| Formula | Symmetry | Case | Method | Remark | Result |
|---|---|---|---|---|---|
| polar orthorhombic (Pca21) ZrO2 with Gd on 6.25% of the cation sites and compensating vacancies on 1.56% of the O sites | - | stress-free, one quasi-random Zr30Gd2O63 cell | LDA | not checked against measurements | ε∞ (mean) 5.41 |
| disilicon dinitride oxide (Si2ON2) | No. 36 | Ru at an interstitial site (Ru_i) | r2SCAN | the spin is unsure; a lower state may be missing | unpaired-spin count for q = +2 2; unpaired-spin count for q = +1 1; unpaired-spin count for q = 0 0.0; unpaired-spin count for q = -1 1; unpaired-spin count for q = -2 0.0; unpaired-spin count for q = -3 1 |
| Au adatom on a free-standing 1H-MoS2 monolayer with a single top-side S vacancy, biaxially stretched by 4% | - | - | r2SCAN+rVV10 | not checked against measurements; from below, a trap on the path costs more to leave | Ea for penetration of the sheet from above, from the landing site 4.19 eV; penetration barrier from below, relative to the landing site 2.01 eV |
| substitution step from [BF(OH)3]⁻ to [BF2(OH)2]⁻ in water (HF consumed, H2O released) | - | - | ωB97M-V/SMD//B3LYP-D4 with no outer waters | not checked against measurements, and ωB97M-V/SMD's mean absolute error on binding constants is 8.1 log units | logarithm of the equilibrium constant (log_10 K) at 25 °C 9.1; standard reaction free energy ΔG° at 25 °C -51.9 kJ/mol |
| bare CoSi2(111), ending in a Si-Co-Si trilayer | - | Cl atom (in Cl3Ta; bonded to Ta, and to Co and Si of the surface) of reacted TaCl5 (split into Cl3Ta (on Co and Si), Cl (on Si) and Cl (on Co and Si)), coverage 0.91 per nm² | RPBE ΔSCF on r2SCAN+rVV10 geometries | not checked against measurements; other products may be lower | Cl 2p3/2 BE shift (adsorbate-free surface's work function added, ref. average of the inequivalent Ta-bonded Cl atoms in TaCl5 gas) -1.40 eV |
| gallium zinc oxide (amorphous, 2 Ga per 1 Zn) | - | interstitial H (charge 0; as H on metal; nearest metals Zn at 1.7 Å, Zn at 2.8 Å, Ga at 3.2 Å, Ga at 3.3 Å and Ga at 3.4 Å) | HSE06 on r2SCAN geometries | not checked against measurements; a learned potential made the glass; this form is never the stable one in HSE06 | In, Ga and H hyperfine-induced ESR width (SD of the full spectrum about its centre) 18.6 mT; rms EPR linewidth ΔB_rms (whole pattern, In, Ga and H hyperfine structure, top-contributing nucleus left out) 0.5 mT; effective fraction of the ~170-atom cell over which the spin is delocalised (participation ratio) 0.023 |
| a free-standing (-111) film of 6 cation layers cut from monoclinic (P21/c) ZrO2 | - | bare, doped with 2 Al for Zr and 1 O vacancy per 44 Å² cell, dopants in the middle layers | r2SCAN+rVV10 | not checked against measurements; the doped film is only metastable | E_sol(Al) w.r.t. α-Al₂O₃ and monoclinic ZrO2 1.571 eV per Al; absolute change on doping in the vacuum-level difference between the two faces 0.05 eV |
| La/Nb co-substituted Pca2₁ HfO2 (La on 6.25% of cation sites, Nb on 6.25% of cation sites) | - | cell and ions relaxed to zero stress, single Hf28La2Nb2O64 SQS cell | r2SCAN+rVV10 | - | density 9.965 g/cm³; effective IR-active phonon frequency 294 cm^-1 |
| gas-phase reaction YCp3(SMe2) → YCp3 + Me2S | - | - | a collision-limit estimate on ωB97M-V//PBE0-D3(BJ) | not checked against measurements | log10(k∞,max/s⁻¹) at 200 °C 10.9; log10(k∞,max/s⁻¹) at 300 °C 12.1; log10(k∞,max/s⁻¹) at 400 °C 13.0 |
| regular In–O bond near the interface between amorphous InGaZnO4 and amorphous Al2O3 on top of it | - | 2.0 Å into the amorphous InGaZnO4 from interface 1, total charge 0, reaction: In-O + H2O → In-OH + H-O | RPBE | one path at one site in one model; the bonds that change differ from those named; not checked against measurements | Ea (forward) 0.31 eV; ETS − EFS 0.42 eV; ΔE_rxn -0.11 eV |
| Sn(NMe2)4 adsorbed on a free sheet of graphene | - | coverage 0.77 per nm², intact | r2SCAN+rVV10 | - | shortest nonbonded H···C distance between adsorbate H and surface C 2.66 Å |
| wurtzite gallium nitride | No. 186 | vacancy-Al pair (V_Ga–Al_Ga), charge 0, spin 3/2, about Cs symmetry, nucleus: Al with 4 N at 1.87 to 1.91 Å, part of the defect, 4.7 Å from the atom with the most spin | PBEsol on HSE06 geometries | - | ²⁷Al quadrupolar coupling constant 3.16 MHz; ∫(ρ↑ − ρ↓) dV over the atom's Voronoi cell 0.003 electrons |
| Co | P63/mmc | cleavage through a sheet of interstitial H in the (0001) plane, 4.78 H per nm² or 1 per 4 primitive cells of the plane, neutral cell, cut between atomic planes 1.98 Å apart | PBEsol | not checked against measurements | change in work of separation per H solute atom vs. the undoped crystal, without surface relaxation -0.61 eV; maximum traction under rigid separation 34.7 GPa; relative change in peak traction with respect to the pure crystal -4.5 % |
| OH- and H-passivated Ge(100)-2×1 (one of each per dimer, OH lining one side of the row and H the other) | - | Si atom (in SiH3; bonded to 3 H, and to O of the surface) of the adsorbed product of the step O-H* + SiH3(NiPr2) → O-SiH3* + HNiPr2, surface coverage 0.78 nm⁻² | HSE06 ΔSCF on r2SCAN+rVV10 geometries | its lab check passed, but had no case like this; the product may have lower forms | EB(Si 2p3/2) (adsorbate-free surface E_vac = 0, calibrated to one experimental line) 105.70 eV |
| reaction TeCl2(g) + e⁻ → TeCl(g) + Cl⁻(g) | - | - | r2SCAN-D4//ωB97X-D3(BJ) | not checked against measurements | thermochemical threshold at 0 K -1.01 eV |
| reaction Cu(hfac)(vtms)(g) + 7/3 [AlH(CH3)2]3(g) → CuAl2(s) + Al(hfac)(CH3)2(g) + 4 Al(CH3)3(g) + vtms(g) + 7/2 H2(g) | - | hfac: hexafluoroacetylacetonate, vtms: vinyltrimethylsilane, SiC5H12 | RPBE//rev-vdW-DF2 | this method missed its lab check, putting depositions too far uphill | reaction energy without zero-point or thermal corrections -0.18 eV; reaction free energy at 200 °C with each gas at 1 bar -4.67 eV; reaction free energy at 300 °C with each gas at 1 bar -5.53 eV; reaction free energy at 400 °C with each gas at 1 bar -6.38 eV |